Calculated properties

According to r2SCAN+rVV10, neutral interstitial vanadium in monoclinic V2Mo2Se7Te (Cm, monoclinic) (24-site supercell) (remark: doubtful: the cells may differ in a second way, such as a distortion that only some of them made, so their differences needn't come from the stated change) has a N(E) within ~0.4 eV of E_F of 0.564 states/eV per atom, a spin polarization near E_F of 19.71 %, a net spin magnetization integrated over the cell of 7.673 μB and a largest on-site spin moment of 2.492 μB.